Compound & Space group & Case & Theory & γ$_{surf}$ [J m-2] \\
\hline
HfCr2 & Fd-3m & (110) surface, ending in half a plane of Cr over HfCr & DFT (r2SCAN) & 2.2 \\
Ba$_2$Bi$_2$O$_2$Se$_3$(010) slab & C2/m & outermost layer Se (out of Ba$_2$Bi$_2$O$_2$Se$_3$), subsurface Ba$_2$Bi$_2$O$_2$Se$_2$ (out of Ba$_2$Bi$_2$O$_2$Se$_3$) and Ba$_2$Bi$_2$O$_2$Se$_3$ & r²SCAN+rVV10 & 0.7 \\